| Formula | Space group | System | measured | Functional | Calculated bandgap [eV] |
|---|---|---|---|---|---|
| In2Al3N5 | C2 | - | - | HISS | 3.83 |
| Ca2CoTeO6 | P21/c | (010) surface, 11.2 Å film | - | HSE06 | 2.45 |
| Au2NiSc3(10-10) slab | P-3m1 | 8.0 Å thick film | - | PBEsol | 0.00 |
| Al5Zn2Zr | P-1 | - | - | BEEF-vdW | 0.00 |
| Sr4O3 | P-43m | - | - | evGW@r2SCAN | 1.02 |
| Ti3Hf3GeSi2 | P-62m | - | - | HSE06 | 0.00 |
| Rh3Cr | Pm-3m | - | - | LDA | 0.00 |
| Zn3BeSe3S | R3m | - | - | OFR2 | 2.22 |
| NiPdCo3(010) slab | Cmcm | 11.2 Å thick film | - | r2SCAN | 0.00 |
| AgSbS2(100) slab | Pnma | 6.2 Å thick film | bulk AgSbS2 (phase not stated): band gap 1.72 eV | optPBE-vdW | 0.37 |
| Pd2PtTi | P4/mmm | - | - | PBEsol+DMFT | 0.00 |
| Al5RhRu4 | P4/m | - | - | HSE06 | 0.00 |
| Fe2ScYCGe2 | Cm | - | - | HSE06 | 0.00 |
| Hf4CN | I41md | (110) surface, 5.3 Å film | - | optB88-vdW | 0.00 |
| CsInBr3 | R-3 | - | - | HISS | 1.39 |
| Hf3Se4Te2 | C2/m | two-dimensional structure, 1-layer | - | HSE06+D3 | 0.63 |